Calculated properties

Formula  Space group  Theory  Remark  Result
Ba$_{2}$PdPtSr$_{6}$  Fm$\bar{3}$m  r²SCAN  -  bulk modulus K 20 GPa
C$_{16}$H$_{24}$CdN$_{8}$O$_{8}$  P$\bar{1}$  r²SCAN+SOC  -  energy separation of the spin-split valence bands 0.00 meV; valence-band linear Rashba/Dresselhaus spin-splitting coefficient 0.00 eV Å; energy separation of the spin-split conduction bands 0.00 meV; SOC-induced spin-splitting parameter α (conduction band) 0.00 eV Å
AlCuPdZr  F$\bar{4}$3m  r²SCAN  metallic, and in good metals electrons carry most of the heat  Wiedemann–Franz estimate of κ$_{e}$ at room temperature 17 W/(m K); B/G 3.85; longitudinal acoustic velocity 5.19 km/s; transverse speed of sound 2.28 km/s; mean sound speed 2.57 km/s; Θ$_{D}$ 305 K; minimum lattice thermal conductivity κ$_{min}$ 0.86 W/(m K)
RbCaBr2Cl  P4/mbm  r²SCAN+rVV10  -  B/G 2.17; longitudinal acoustic velocity 3.58 km/s; transverse speed of sound 1.91 km/s; mean sound speed 2.14 km/s; Θ$_{D}$ 198 K; minimum lattice thermal conductivity κ$_{min}$ 0.40 W/(m K)
BiCrO$_{5}$Zn  P2$_{1}$/c  r²SCAN+U shifted to the HSE06 gap  -  computed absorption onset relative to the band gap 0.15 eV; photon energy hν at the 10 per micron onset of direct absorption 2.20 eV; optical absorption coefficient for vertical transitions at a wavelength of 589 nm 0.37 per μm; maximum theoretical PV efficiency for a 0.5-micrometer-thick absorber (direct absorption only) 15.6 %
Mg$_{2}$Sr  Imma  r²SCAN  -  abs. cross section per particle volume (small sphere in water, 400–700 nm) 33 μm²/μm³; abs. cross section per particle volume (small sphere in water, 700–1350 nm) 4.0 μm²/μm³
C$_{8}$H$_{12}$Br$_{2}$N$_{5}$ORe  P$\bar{1}$  r²SCAN+rVV10 shifted to the HSE06 gap  -  photon energy hν at the 1 per micron onset of direct absorption 3.21 eV; computed absorption onset relative to the band gap 0.09 eV; photon energy hν at the 10 per micron onset of direct absorption 4.39 eV; optical absorption coefficient for vertical transitions at a wavelength of 589 nm 0.00 per μm; maximum theoretical PV efficiency for a 0.5-micrometer-thick absorber (direct absorption only) 1.7 %
Mn$_{4}$Nb$_{5}$V  P4/mmm  r²SCAN  -  total magnetic moment per atom 0.0 μB per atom
PdSb$_{4}$Si$_{2}$Ti$_{8}$  I$\bar{4}$2m  r²SCAN  -  logarithmic derivative of the magnetic moment with respect to volume 8.18; bulk modulus (K) 118 GPa
FePt$_{3}$  Cmmm  r²SCAN  -  occupation n_3d per Fe atom 6.4; normalized first moment of the occupied Fe 3d projected density of states about E$_{F}$ -3.78 eV; occupation n_5d per Pt atom 9.0; normalized first moment of the occupied Pt 5d projected density of states about E$_{F}$ -3.73 eV
Au$_{2}$BaO$_{2}$  I4$_{1}$/amd  r²SCAN  -  computed E$_{g}$^dir (with SOC) 1.54 eV
FePtTe4  P2/m  r²SCAN+rVV10  -  maximum spin moment within an atomic sphere 2.25 Bohr magnetons
CrF$_{6}$Li$_{2}$  P2$_{1}$/c  r²SCAN+U  -  second-order elastic constant C$_{46}$ 1.6 GPa
LiCmTi$_{2}$O$_{6}$  Pmc2$_{1}$  r²SCAN  -  magnitude of the Cm spin magnetic moment with spin-orbit coupling 6.20 Bohr magnetons
H$_{4}$O$_{9}$P$_{2}$V  P4/ncc  r²SCAN+U  -  distance to the convex hull 0.0 meV per atom; calculated density 2.74 g cm⁻³
CaLiNp$_{2}$O$_{8}$  Cm  r²SCAN+U  -  total spin magnetic moment with spin-orbit coupling 0.93 μB per formula unit
Fe$_{6}$Sn$_{6}$Zr  P6/mmm  r²SCAN  -  ε$_{1}$ at 633 nm 7.4; optical dielectric constant (imaginary part, 633 nm) 26
Au$_{4}$GaY$_{5}$  P4/mmm  r²SCAN  metallic, and in good metals electrons carry most of the heat  B/G 2.51; longitudinal acoustic velocity 3.80 km/s; transverse speed of sound 1.94 km/s; mean sound speed 2.17 km/s; Θ$_{D}$ 227 K; minimum lattice thermal conductivity κ$_{min}$ 0.53 W/(m K)
Hf$_{2}$P$_{4}$Pd$_{4}$Zr  Pm  r²SCAN  -  mean Hf Bader volume 13.1 Å3; mean Zr Bader volume 13.0 Å3; mean Pd Bader volume 17.3 Å3; mean P Bader volume 18.7 Å3
CoTaTe3  P21/m  r²SCAN+rVV10  -  Co-3d N(E$_{F}$) per eV per Co atom 0.66; Ta-5d N(E$_{F}$) per eV per Ta atom 0.47; Te-5s N(E$_{F}$) per eV per Te atom 0.005; Te-5p N(E$_{F}$) per eV per Te atom 0.18
FrIF6  R-3  r²SCAN  -  atomic volume 20 Å3/atom
As$_{2}$NiRh$_{3}$  Ibam  r²SCAN  -  atomic volume 14 Å3/atom
La2RhAgGa  P21/m  r²SCAN  -  ε$_{1}$ at 633 nm -2.4; optical dielectric constant (imaginary part, 633 nm) 17
alpha-B$_{3}$EuO$_{6}$  -  HSE06  -  computed E$_{g}$^dir 2.84 eV
Na6GaP3  P-1  r²SCAN  -  shear modulus G 19.8 GPa; tensile modulus 48.3 GPa; Poisson's ratio ν 0.22; calculated density 2.21 g cm⁻³; bulk modulus (K) 28.1 GPa; universal anisotropy index (5G_V/G$_{R}$ + K$_{V}$/K$_{R}$ − 6) 0.30
BaMn(CO3)F2  P63/m  r²SCAN+U  -  occupation n_2p per O atom 4.9; barycentre of the filled part of the O 2p band referenced to the valence band edge E$_{v}$ -4.50 eV; occupation n_2p per F atom 5.8; barycentre of the filled part of the F 2p band referenced to the valence band edge E$_{v}$ -3.89 eV
CoNiPd14  Amm2  r²SCAN  -  total magnetic moment per atom 0.5 μB per atom
titanium disulfate  C2/m  r²SCAN+rVV10 shifted to the HSE06 gap  -  n (E ∥ b, λ = 589 nm) 1.67; RI at 589 nm (vibration direction 44° from a) 1.91; n (λ = 589 nm, E at 35° to c) 2.02
AgPdSc$_{2}$  P4/mmm  r²SCAN  -  second-order elastic constant C$_{11}$ 145 GPa; second-order elastic constant C$_{12}$ 81.7 GPa; second-order elastic constant C$_{13}$ 86.1 GPa; second-order elastic constant C$_{33}$ 129 GPa; second-order elastic constant C$_{44}$ 39.6 GPa; second-order elastic constant C$_{66}$ 40.4 GPa
AgMnO$_{4}$V  Pnma  r²SCAN+U  -  computed band gap E$_{g}$ 2.2 eV
Fe$_{2}$Si$_{3}$Zr$_{3}$  Cmcm  r²SCAN  metallic, and in good metals electrons carry most of the heat  B/G 1.56; longitudinal acoustic velocity 6.68 km/s; transverse speed of sound 3.93 km/s; mean sound speed 4.36 km/s; Θ$_{D}$ 515 K; minimum lattice thermal conductivity κ$_{min}$ 1.3 W/(m K)
BeCs$_{2}$S$_{2}$  P2$_{1}$/c  HSE06  -  computed E$_{g}$^dir 3.98 eV; computed E$_{g}$ (with SOC) 3.85 eV